Compound; Symmetry; Method; Result
hexagonal tantalum indium carbide (Ta2InC); P63/mmc, #194; r2SCAN; "Ta 5d orbital occupancy per atom 3.9; centre of gravity of the occupied Ta 5d states with respect to the Fermi energy -3.55 eV; In 5s orbital occupancy per atom 1.1; centre of gravity of the occupied In 5s states with respect to the Fermi energy -6.47 eV; In 5p orbital occupancy per atom 2.2; centre of gravity of the occupied In 5p states with respect to the Fermi energy -3.86 eV"
triclinic C18H26Lu2N2O20; P-1, #2; r2SCAN+rVV10; "Lu 4f orbital occupancy per atom 14; centre of gravity of the occupied Lu 4f states with respect to the top of the valence band -1.47 eV; C 2p orbital occupancy per atom 2.5; centre of gravity of the occupied C 2p states with respect to the top of the valence band -4.67 eV; O 2p orbital occupancy per atom 4.8; centre of gravity of the occupied O 2p states with respect to the top of the valence band -2.96 eV"
orthorhombic lutetium copper sulfide (LuCuS2); Pnma, #62; r2SCAN; "Lu 5d orbital occupancy per atom 1.9; Lu 4f orbital occupancy per atom 14; centre of gravity of the occupied Lu 4f states with respect to the top of the valence band -4.68 eV; Cu 3d orbital occupancy per atom 9.7; centre of gravity of the occupied Cu 3d states with respect to the top of the valence band -1.87 eV; S 3p orbital occupancy per atom 4.8"
orthorhombic Au(AsF6)F; Imma, #74; r2SCAN; "Au 5d orbital occupancy per atom 9.2; centre of gravity of the occupied Au 5d states with respect to the top of the valence band -1.84 eV; As 4s orbital occupancy per atom 0.6; centre of gravity of the occupied As 4s states with respect to the top of the valence band -10.17 eV; As 4p orbital occupancy per atom 0.9; centre of gravity of the occupied As 4p states with respect to the top of the valence band -6.40 eV"
Sr3Pt4As4; Pmmm; r2SCAN; "Pt 5d orbital occupancy per atom 9.1; centre of gravity of the occupied Pt 5d states with respect to the Fermi energy -3.26 eV; As 4s orbital occupancy per atom 1.7; centre of gravity of the occupied As 4s states with respect to the Fermi energy -11.56 eV; As 4p orbital occupancy per atom 3.9; centre of gravity of the occupied As 4p states with respect to the Fermi energy -3.72 eV"
triclinic C26H36B10O8; P-1, #2; r2SCAN+rVV10; "C 2p orbital occupancy per atom 2.8; centre of gravity of the occupied C 2p states with respect to the top of the valence band -4.54 eV; H 1s orbital occupancy per atom 0.8; centre of gravity of the occupied H 1s states with respect to the top of the valence band -4.23 eV; B 2p orbital occupancy per atom 2.2; centre of gravity of the occupied B 2p states with respect to the top of the valence band -3.71 eV"
monoclinic AlSCl; C2/m, #12; r2SCAN+rVV10; "Al 3p orbital occupancy per atom 1.5; S 3p orbital occupancy per atom 4.7; centre of gravity of the occupied S 3p states with respect to the top of the valence band -1.94 eV; Cl 3p orbital occupancy per atom 5.4; centre of gravity of the occupied Cl 3p states with respect to the top of the valence band -1.79 eV"
monoclinic CaAg2GeBr6; C2/c, #15; r2SCAN+rVV10; "Ag 4d orbital occupancy per atom 9.9; centre of gravity of the occupied Ag 4d states with respect to the top of the valence band -2.43 eV; Ge 4s orbital occupancy per atom 2.0; centre of gravity of the occupied Ge 4s states with respect to the top of the valence band -6.05 eV; Ge 4p orbital occupancy per atom 1.6; Br 4p orbital occupancy per atom 5.5"
orthorhombic potassium dysprosium manganese selenide (KDyMnSe3); Cmcm, #63; r2SCAN+rVV10; "K 3p orbital occupancy per atom 6.0; centre of gravity of the occupied K 3p states with respect to the top of the valence band -13.44 eV; Dy 5d orbital occupancy per atom 1.9; Mn 3d orbital occupancy per atom 5.4; centre of gravity of the occupied Mn 3d states with respect to the top of the valence band -2.53 eV; Se 4p orbital occupancy per atom 4.9"
MnV3S6; P6322; r2SCAN; "Mn 3d orbital occupancy per atom 5.3; centre of gravity of the occupied Mn 3d states with respect to the Fermi energy -3.35 eV; V 3d orbital occupancy per atom 3.9; centre of gravity of the occupied V 3d states with respect to the Fermi energy -2.43 eV; S 3p orbital occupancy per atom 4.6; centre of gravity of the occupied S 3p states with respect to the Fermi energy -3.87 eV"
Fr4RbHg3F12; Im-3m; r2SCAN; "Rb 4p orbital occupancy per atom 5.9; centre of gravity of the occupied Rb 4p states with respect to the Fermi energy -8.51 eV; Hg 5d orbital occupancy per atom 9.8; centre of gravity of the occupied Hg 5d states with respect to the Fermi energy -4.65 eV; F 2p orbital occupancy per atom 5.7; centre of gravity of the occupied F 2p states with respect to the Fermi energy -2.50 eV"
rhombohedral magnesium scandium selenide (MgScSe2); R-3m, #166; r2SCAN; "Sc 3d orbital occupancy per atom 1.9; centre of gravity of the occupied Sc 3d states with respect to the Fermi energy -3.08 eV; Se 4p orbital occupancy per atom 5.1; centre of gravity of the occupied Se 4p states with respect to the Fermi energy -5.12 eV"
monoclinic Nb2V4Ge3C3; C2/c, #15; r2SCAN; "Ge 4p orbital occupancy per atom 2.8; centre of gravity of the occupied Ge 4p states with respect to the Fermi energy -3.75 eV; C 2p orbital occupancy per atom 3.3; centre of gravity of the occupied C 2p states with respect to the Fermi energy -4.69 eV"
triclinic C15H16N2; P-1, #2; r2SCAN+rVV10; "C 2p orbital occupancy per atom 2.8; centre of gravity of the occupied C 2p states with respect to the top of the valence band -5.15 eV; H 1s orbital occupancy per atom 0.7; centre of gravity of the occupied H 1s states with respect to the top of the valence band -6.00 eV; N 2p orbital occupancy per atom 3.6; centre of gravity of the occupied N 2p states with respect to the top of the valence band -5.18 eV"
orthorhombic yttrium gallium tin germanide (Y2GaSnGe); Pmmn, #59; r2SCAN; "Y 4d orbital occupancy per atom 2.1; centre of gravity of the occupied Y 4d states with respect to the Fermi energy -1.95 eV; Ga 4s orbital occupancy per atom 1.1; centre of gravity of the occupied Ga 4s states with respect to the Fermi energy -6.52 eV; Ga 4p orbital occupancy per atom 2.4; centre of gravity of the occupied Ga 4p states with respect to the Fermi energy -2.69 eV"
trigonal lanthanum chromium uranium oxide (LaCrUO6); P-31c, #163; r2SCAN+U; "La 5d orbital occupancy per atom 1.0; centre of gravity of the occupied La 5d states with respect to the top of the valence band -3.46 eV; La 4f orbital occupancy per atom 0.2; centre of gravity of the occupied La 4f states with respect to the top of the valence band -2.47 eV; Cr 3d orbital occupancy per atom 4.1; centre of gravity of the occupied Cr 3d states with respect to the top of the valence band -2.11 eV"